{"formula": "structurally rearranged, initially clean (001) face of monoclinic HfO2 that has adsorbed 5.7 HBr molecules per square nanometer", "case": "surface area of 1.05 nm² per cell", "xc": "r²SCAN+rVV10", "remark": "a rebuilt layer, which a real surface needn't reach; from a provisional projection", "⟨ICOHP⟩ of H–O bonds, added H bound to 1 O [eV]": -9.04, "⟨ICOBI⟩(H–O), added H, CN_O = 1": 0.75}